DFT results

When the (110) surface of Co4PdNi (space group Amm2) (4.3 Å film) is calculated with AM05, the magnetic moment is 1.36 Bohr magnetons per atom.
When Pt2NiZn (space group I4/mmm) is calculated with DFT-PBEsol, the magnetic moment is 0.24 Bohr magnetons per atom.
When the (001) face of Ti2VO6 (space group Pnnm) (film thickness 12.4 Å) is calculated with DFT-PBEsol, the magnetic moment is 0.11 Bohr magnetons per atom.
When the (11-20) face of IrCo2NiGa4 (space group R-3m) (film thickness 4.1 Å) is calculated with HISS, the magnetic moment is 0.45 Bohr magnetons per atom.
When the (100) face of CaFeNiAs2 (space group I-4m2) (film thickness 6.0 Å) is calculated with hybrid DFT (HSE06) (remark: not the ground state), the magnetic moment is 0.73 Bohr magnetons per atom.
When Ca3MnGa3Ge2 (space group P-62m) is calculated with DFT (r2SCAN), the magnetic moment is 0.41 Bohr magnetons per atom.
We ran DFT (LDA) on half-Heusler NiMnSb (space group F-43m) and found that its magnetic moment is 1.33 Bohr magnetons per atom. Measurements on it find a saturation moment per atom of 1.34 μB (C1b).
When RhCo (space group P4/mmm) is calculated with BEEF-vdW, the magnetic moment is 1.30 Bohr magnetons per atom.
When the (100) face of KEuPdO3 (space group C2/m) (film thickness 18.9 Å) is calculated with HISS, the magnetic moment is 1.00 Bohr magnetons per atom.
When the (11-20) face of Co2PdNi (space group P-6m2) (film thickness 6.4 Å) is calculated with DFT-PBEsol, the magnetic moment is 1.17 Bohr magnetons per atom.
We ran SOGGA on the (110) face of neptunium diantimonide (space group Cmce) (film thickness 8.6 Å) and found that its magnetic moment is 1.34 Bohr magnetons per atom.
When the (010) face of MnFe4Ni (space group Amm2) (film thickness 4.2 Å) is calculated with DFT (r2SCAN), the magnetic moment is 2.74 Bohr magnetons per atom.